Calculated properties

When rhombohedral bismuth ferrite (under biaxial strain of +2% in the (11-20) plane, other dimensions fixed) is calculated with hybrid DFT (HSE06), the total magnetic moment per atom is 0.0 μB/atom. Experimentally, BiFeO3 (perovskite) has a saturation moment per atom of 0.01 μB (in a saturating field, 5 K, weak ferromagnetism of canted antiferromagnet, epitaxial film, SQUID magnetometry).